{"formula": "Au4Ag3Pt2", "sg": "C2/m, #12", "xc": "DFT-r2SCAN", "mean interband ε2 from 800 to 2500 nm": 36}
{"formula": "AgCu3", "sg": "C2/m, #12", "xc": "DFT-r2SCAN", "mean interband ε2 from 800 to 2500 nm": 1.7}
{"formula": "AuY2Ge", "sg": "P2_1/m, #11", "xc": "DFT-r2SCAN", "mean interband ε2 from 800 to 2500 nm": 18}
{"formula": "SnY2La", "sg": "P4/mmm, #123", "xc": "DFT-r2SCAN", "mean interband ε2 from 800 to 2500 nm": 37}